{"compound": "interstitial hydrogen near the interface between amorphous SiO2 and monolayer MoS2", "system": "0.4 Å into monolayer MoS2 from interface 1, bonded to 1 O in charge state +1 and to 1 S in charge state -1", "method": "TASK", "remark": "one site in one model; the same calculation in HSE06 missed its lab check", "0/-1 transition energy above the valence-band top of single-layer MoS2 [eV]": 1.61}